Simulation summary

Zn3O(SO4)2 (P21/m), O vacancy, site 2e at 0.98 0.25 0.51, in the growth that favours it most
functional: r²SCAN with HSE06 band edges
remark: further charges may be stable
defect formation energy E^f for a mid-gap Fermi level: 0.97 eV

monoclinic HfO2 (P21/c), S on O's site next to interstitial F
functional: PBE0
remark: S_O–F_i can rearrange into a lower defect
(+/2+) charge transition level above the VBM: 2.14 eV
(-/+) charge transition level above the VBM: 3.12 eV

BaCoO2(01-12) (No. 152), outermost layer O, subsurface O and Co
functional: r²SCAN+U
E_surf: 0.78 J/m2

RbReO4 (I41/a), (101) surface, ending in O over O, Re and O, from the bulk band edges
functional: HSE06
ionization potential: 9.83 eV

TbPt2Si (Pnma), (010) surface, ending in Pt over TbSi
functional: r²SCAN
Δz of surface Pt (positive away from the slab center): -0.20 Å

Ca2Bi2Se5 (No. 164), Sn atom occupying a Bi lattice site, at the defect's most favorable μ limit
functional: r²SCAN+rVV10 with HSE06 band edges
defect formation energy E^f for a mid-gap Fermi level: 0.40 eV

CoCrSe2 (No. 25)
functional: r²SCAN+rVV10
E_exf per unit area: 20.8 meV/Å^2
per-atom exfoliation energy: 77 meV atom⁻¹
monolayer DOS at EF: 0.28 per eV per atom
VB–CB overlap (monolayer): 0.39 eV

KPrS2(10-14) (No. 166), outermost layer S, subsurface KPr
functional: r²SCAN+rVV10
remark: 4f levels left out
calculated surface band gap: 2.35 eV